Computed values

gaseous TaH | ωB97M-V//PBE0-D3(BJ) (remark: spin-orbit coupling is treated only roughly; a ground state's spin is unsure) | ground-state spin multiplicity (2S+1): 3
gaseous GeClBr2⁺, cation of: dibromochlorogermyl radical | ωB97M-V//ωB97X-D3(BJ) | multiplicity of the electronic ground state: 1
gaseous RuBr(CO)3⁺, cation of: bromotricarbonylruthenium | ωB97M-V//ωB97X-D3(BJ) | multiplicity of the electronic ground state: 1
gaseous TiCl(OH)2⁺, cation of: chlorodihydroxotitanium | ωB97M-V//ωB97X-D3(BJ) | multiplicity of the electronic ground state: 1
gaseous WOBr2⁺, cation of: dibromooxotungsten | ωB97M-V//ωB97X-D3(BJ) | multiplicity of the electronic ground state: 2
gaseous [MoF4]2 | ωB97M-V//PBE0-D3(BJ) (remark: a ground state's spin is unsure) | ground-state spin multiplicity (2S+1): 5
gaseous RhMeCl⁻, anion of: chloro(methyl)rhodium | ωB97M-V//ωB97X-D3(BJ) | multiplicity of the electronic ground state: 3
gaseous VCl3(SMe)⁺, cation of: trichloro(methanethiolato)vanadium | ωB97M-V//ωB97X-D3(BJ) | multiplicity of the electronic ground state: 1
gaseous MnH(CO)3⁺, cation of: tricarbonylhydridomanganese | ωB97M-V//ωB97X-D3(BJ) (remark: a ground state's spin is unsure) | multiplicity of the electronic ground state: 6
gaseous As(CF3)⁺, rearranged, cation of: (trifluoromethyl)arsenic | ωB97M-V//ωB97X-D3(BJ) | multiplicity of the electronic ground state: 2
gaseous NbS2⁺, cation of: niobium disulfide | ωB97M-V//ωB97X-D3(BJ) | multiplicity of the electronic ground state: 1
gaseous InFBr⁺, cation of: bromofluoroindium | ωB97M-V//ωB97X-D3(BJ) | multiplicity of the electronic ground state: 1
gaseous In(SiH3)2⁻, anion of: bis(silyl)indium | ωB97M-V//ωB97X-D3(BJ) | multiplicity of the electronic ground state: 1
gaseous Ru(NH2)2, name: diamidoruthenium | ωB97M-V//ωB97X-D3(BJ) (remark: a ground state's spin is unsure) | multiplicity of the electronic ground state: 3
gaseous Cr(OH)2⁻, anion of: dihydroxochromium | ωB97M-V//ωB97X-D3(BJ) | multiplicity of the electronic ground state: 6
gaseous TiOBr⁻, anion of: bromooxotitanium | ωB97M-V//ωB97X-D3(BJ) | multiplicity of the electronic ground state: 3
gaseous PdCp(OH)⁻, anion of: (cyclopentadienyl)(hydroxo)palladium | ωB97M-V//ωB97X-D3(BJ) | multiplicity of the electronic ground state: 2
gaseous Ru(CO)(N2)⁺, cation of: carbonyl(dinitrogen)ruthenium | ωB97M-V//ωB97X-D3(BJ) | multiplicity of the electronic ground state: 4
gaseous Rh(C5Me5), name: (pentamethylcyclopentadienyl)rhodium | ωB97M-V//ωB97X-D3(BJ) | multiplicity of the electronic ground state: 3
gaseous SnF⁻, anion of: tin monofluoride | ωB97M-V//ωB97X-D3(BJ) | multiplicity of the electronic ground state: 3
gaseous Ni(CH3O)Cl | ωB97M-V//ωB97X-D3(BJ) | ground-state spin multiplicity (2S+1): 3
gaseous Al(CH3C(CH3)O)(CH3)2 | ωB97M-V//ωB97X-D3(BJ) | ground-state spin multiplicity (2S+1): 2
gaseous Fe(CO)3(NH3)⁻, anion of: amminetricarbonyliron | ωB97M-V//ωB97X-D3(BJ) (remark: spin-contaminated) | multiplicity of the electronic ground state: 2
gaseous SnHCl, name: chlorohydridotin | ωB97M-V//ωB97X-D3(BJ) | multiplicity of the electronic ground state: 1